Q: What does r2SCAN+rVV10 give for the (130) surface of LiZn3InS5 (space group I-4, No. 82)?
A: The surface energy is 0.7 J/m².

Q: What does DFT (PBEsol) give for the (212) surface of LiBiZnO2(SO4) (space group Pnma, No. 62)?
A: The surface energy is 0.5 J/m².

Task: estimate the RPBE result for the (10-12) surface of Ti3SnN2 (space group P63/mmc, No. 194) (slab: large).
Answer: Ead of H using RPBE -1.06 eV

Task: estimate the DFT (r2SCAN) result for WO3 (space group P21/c, No. 14).
Answer: crystallographic density Dx 7.25 g/cm3, energy above the convex hull of competing phases -49 meV/atom and cohesive energy of the solid 6.44 eV/atom
In the lab, WO3 (triclinic, P-1) shows a density of 7.16 g/cm³ and a cohesive energy of 6.3084 eV per atom (0 K).

Task: estimate the r2SCAN+rVV10 result for SrCu2SiS4 (space group I-42m, No. 121).
Answer: shear elastic modulus 25 GPa and tensile modulus 66 GPa

Task: estimate the B3LYP result for Rb2NiTeO6 (space group P-3m1, No. 164).
Answer: heat of formation -1.2 eV/atom

Q: What does hybrid DFT (HSE06) give for MgCdBe2S4 (space group I-4, No. 82)?
A: The computed Eg (direct) is 4.19 eV.

Task: estimate the HSE06 with spin-orbit coupling where it matters, averaged at 300 K, over all directions result for Tl4In3AlS8 (space group P4/nbm, No. 125).
Answer: average hole effective mass (HSE06) 0.59 mₑ